{"formula": "Al2 Ga1 In2 Sb5", "sg": "Imm2", "case": "strained +3% in shear between [010] and [100]", "xc": "PBE", "E_strain [meV atom⁻¹]": 1.585, "shear stress τ [GPa]": 0.517}
{"formula": "δ-GaSe", "sg": "P63mc", "case": "+2.4% biaxial strain in the (0001) plane", "xc": "r²SCAN+D3(BJ)-ATM", "E_strain [meV atom⁻¹]": 10.44, "mean in-plane stress (negative in compression) [GPa]": 2.703}
{"formula": "N1 W1", "sg": "P6_3mc", "case": "(0001) in-plane biaxial strain of +4.5%, no out-of-plane cell relaxation", "xc": "PET-OMAD-S (machine-learned potential)", "E_strain [meV atom⁻¹]": 68.70, "mean in-plane stress (negative in compression) [GPa]": 20.23}
{"formula": "Al3 As5 Ga2", "sg": "I-4m2", "case": "(001) in-plane biaxial strain of +1.6%, no out-of-plane cell relaxation", "xc": "CHGNet 0.3.0 (machine-learned potential)", "E_strain [meV atom⁻¹]": 4.712, "mean in-plane stress (negative in compression) [GPa]": 1.890}